DFT results

[transition-state theory on optB88-vdW//r²SCAN+rVV10 (no better than guessing on published processes)] bare W(110) versus amorphous Si3N4 with surface densities of 4.3 nm⁻² NH2 and 4.3 nm⁻² NH, initial uptake of MoCl5 after the inhibitor benzaldehyde (100 Pa; a full layer wherever it stays), p_precursor = 10 Pa (remark: r2SCAN+rVV10 missed its lab check on sticking probabilities; first steps on ideal surfaces, not a film's selectivity; one patch of a glass that a learned potential made; the limits are for a further step that takes 1 s or no time; the slab has a lower form; this approach missed its lab check on selectivity; uptake on Si3N4 may be too high; uptake on W(110) may be too high): lower bound on log10(r_uptake on W(110) / r_uptake on Si3N4) at 400 °C = -3.8, lower bound on log10(r_uptake on W(110) / r_uptake on Si3N4) at 550 °C = -5.9, orders of magnitude by which uptake on W(110) is faster than on Si3N4 at 400 °C, upper limit = -0.2, orders of magnitude by which uptake on W(110) is faster than on Si3N4 at 550 °C, upper limit = -0.4